## TaN in P-62m, dissolved Cu, rich limits set by the pure elements or spontaneous vacancies, ignoring other compounds
RPBE on r2SCAN geometries results
remark: not checked against measurements; may not be converged with the cell's size; this route is in doubt
equilibrium activation energy for diffusion by the interstitial mechanism, relative to its most stable site (Ta-rich limit): 5.74 eV
equilibrium activation energy for diffusion by the interstitial mechanism, relative to its most stable site (N-rich limit): 7.71 eV